crystal  symmetry  case  expt.  theory  remark  result
ZnNa₂SiTe₄  I4̄2m  -  -  r²SCAN+rVV10  -  calculated density 4.11 g/cm³; energy above the lowest-energy combination of other phases 120 meV atom⁻¹; cohesive energy 2.85 eV atom⁻¹
Rh2Ge3O9  C2/c  -  -  DFT (r2SCAN)  -  E_form -1.38 eV atom⁻¹
AlNi₁₅O₁₆  P4/mmm  -  -  r²SCAN+U  -  E_form -1.32 eV atom⁻¹
ZnCdTeSe (112̄0)  R3m  -  -  r²SCAN+rVV10  -  surface energy per unit area 0.45 J m-2
NiSc₂  Fd3̄m  -  -  DFT (r2SCAN)  -  rigidity modulus 31 GPa; Young modulus 84 GPa
AgBa₁₈N₆F₁₇ (100)  P1  -  -  DFT (r2SCAN)  -  surface energy per unit area 0.24 J m-2
Li2CoN  P-3m1  -  -  DFT (r2SCAN)  -  net magnetic moment μ 0.00 μB per atom
IrO  P42/mmc  -  -  DFT (r2SCAN)  -  net magnetic moment μ 0.00 μB per atom
IrSnCoTe₂S  P2₁  -  -  r²SCAN+rVV10  -  E_form -0.32 eV atom⁻¹
Ag  Im-3m  (100) surface  Ag (Fm-3m): mean surface energy 1.12 J/m² (solid at melting point)  DFT (r2SCAN)  -  surface energy per unit area 1.06 J m-2
Ni₂Zr₃Sc₃  Amm2  -  -  DFT (r2SCAN)  the magnetic order is undecided  net magnetic moment μ 0.00 μB per atom
Al₁₃Li₁₂O₂₆  R3̄  -  -  DFT (r2SCAN)  -  volume 8.2 A^3/atom
AlCuAu₂ (110)  Fm3̄m  -  -  DFT (PBEsol)  -  surface energy per unit area 1.16 J m-2
Cs2W3O8F4  C2  -  -  r²SCAN+rVV10  -  volume 17.2 A^3/atom
Pd₂₀Te₇  R3̄  -  -  DFT (r2SCAN)  -  calculated density 10.80 g/cm³; energy above the lowest-energy combination of other phases 0 meV atom⁻¹; cohesive energy 3.91 eV atom⁻¹; total DOS at the Fermi energy 0.47 per eV per atom
InCdBr₃  Pnma  -  -  hybrid DFT (HSE06)  -  calculated energy gap 1.84 eV
Zr₃₂N₄₃  P1̄  -  -  DFT (r2SCAN)  -  net magnetic moment μ 0.00 μB per atom
YHf2O5Cl  P21/c  -  -  r²SCAN+rVV10  -  rigidity modulus 58 GPa; Young modulus 141 GPa
WV₂  P3̄m1  treated as non-magnetic  -  DFT (r2SCAN)  -  E_form -0.06 eV atom⁻¹
InLaS₃  Pnma  -  -  DFT (r2SCAN)  -  compression modulus 72 GPa
TiB₄  C2/m  -  -  DFT (r2SCAN)  -  volume 8.2 A^3/atom
Cu₈Ba₃KS₈  C2/m  -  -  DFT (r2SCAN)  -  rigidity modulus 28 GPa; Young modulus 73 GPa
GaCo₃Fe₂  P3̄m1  -  -  DFT (r2SCAN)  -  largest local moment 3.04 Bohr magnetons; magnetization 1.70 T; abs((N_↑ − N_↓)/(N_↑ + N_↓)) at E_F 68 %; energy change from FM to the most stable non-FM ordering 108 meV per magnetic atom
BeHg₃S₄  I4̄2m  -  -  py-sc-fermi, on r²SCAN's energies with HSE06's band edges  -  E_F − E_V at room temperature 0.34 eV; log10 valence-band hole density (cm⁻³, T = 300 K) 13.9; log₁₀(incorporated acceptor concentration/cm⁻³) 19.9